Calculated properties

Mg2SeTe in P3m1 | PET-MAD-S 1.6+D3(BJ) (machine-learned potential) | Tr(κL)/3 at room temperature: 11.17 W m-1 K-1 | κph(300 K) perpendicular to the c axis: 11.72 W m-1 K-1 | κph ∥ c at room temperature: 10.05 W m-1 K-1 | average lattice thermal conductivity of the isotopically pure crystal at room temperature: 11.81 W m-1 K-1
inverse perovskite Ti3InN, +4.5% uniaxial strain along [001] | SCAN | cell volume per atom: 14.7 Å³/atom
Rb2ZrClI3Br2 in Cm, +2% uniaxial strain along [001] | PBEsol | calculated Eg (direct): 1.890 eV
MoIr3 in Pm-3m | r²SCAN | average DOS within approximately ±0.2 eV of the Fermi level: 0.761 states/eV per atom | average Fermi velocity: 4.820 10⁵ m/s | free-carrier plasma energy averaged over all directions: 6.297 eV | ρ0λ averaged over transport directions: 7.439 10⁻¹⁶ Ω m²
scandium niobate in Cmc21, +0.8% biaxial strain in the (001) plane | AM05 | strain-induced change in total energy: 1.452 meV/atom | ⟨σ∥⟩ (tension positive): 2.264 GPa
PdAu2In in P4/mmm | HSE06 | compression modulus: 137 GPa
GdAgO2 in R-3m | HSE06 | calculated band gap Eg: 3.71 eV
Mg4HgTe5 in R3m | PBEsol (remark: without LO-TO splitting) | ω_max(Γ): 274 cm⁻¹
ZnNiP in F-43m | PBEsol | E_f: -0.21 eV/atom
TiSe in P63/mmc, +1% uniaxial strain along [0001] | PBEsol+D3(BJ) (remark: without LO-TO splitting) | ω_max(Γ): 288 cm⁻¹
Cu2GeSeTe2 in Cmc21 | BEEF-vdW (remark: doubtful: it includes the strain energy of another functional's geometry) | E_f: -0.10 eV/atom
IrSbSe in Pmn21 | BEEF-vdW | E_f: -0.39 eV/atom
cubic perovskite barium stannate | PBEsol | calculated band gap Eg: 0.85 eV; vs experiment: band gap 2.99 eV (cubic perovskite, single crystal, 298 K, indirect, melt-grown, undoped, optical absorption)
Hf2Ti3ZrN6 in P-3m1 | r2SCAN+rVV10 | cell volume per atom: 10.6 Å³/atom
LiInSeTe in R3m | r2SCAN+D3(BJ) | calculated band gap Eg: 1.41 eV
In4NP2As in Pm | GFN1-xTB (tight binding) | Hill shear modulus: 20.99 GPa | Young's modulus E in the Hill approximation: 56.59 GPa | Poisson's ratio (Hill): 0.348 | Vickers hardness (empirical model): 3.170 GPa | isotropic aggregate VP: 4.153 km s⁻¹ | polycrystalline transverse sound velocity: 2.005 km s⁻¹
Hf4InGeN2 in P-6m2 | BEEF-vdW | E_f: -1.01 eV/atom
RbO2Cl in Cmcm, +1% biaxial strain in the (001) plane | HSE06 | calculated band gap Eg: 4.19 eV
Ag2In5Al in I4/mmm | MACE-MPA-0 (machine-learned potential) (remark: without LO-TO splitting) | ω_max(Γ): 153 cm⁻¹
NiInBi in P63mc | HSE06 | calculated band gap Eg: 0.00 eV
LaAuSO2 in P21, -1.2% biaxial strain in the (001) plane | MACE-MPA-0 (machine-learned potential) (remark: doubtful: this method may have relaxed the cell to another structure than the given one) | strain-induced change in total energy: -4.379 meV/atom | ⟨σ∥⟩ (tension positive): 1.695 GPa
Ba2CuAgCd2S5 in Cm | r2SCAN+D3(BJ)-ATM | cell volume per atom: 23.4 Å³/atom
rock-salt HfC in Fm-3m | rMS-RPBEl | E_f: -1.01 eV/atom; vs experiment: formation enthalpy -209.6 kJ/mol
molybdenum trioxide in P63, +2.4% biaxial strain in the (10-10) plane | HLE16 | mean high-frequency relative permittivity: 5.419 | n_avg (long-wavelength limit, mean over directions): 2.328; vs experiment: unstrained MoO3 (Pnma): electronic permittivity 5.31, refractive index 2.3